DFT results

crystal  symmetry  theory  mean distance from the F site to its 4 nearest neighbours [Å]
Ca8Te3SeF8  C2/m  r2SCAN  2.344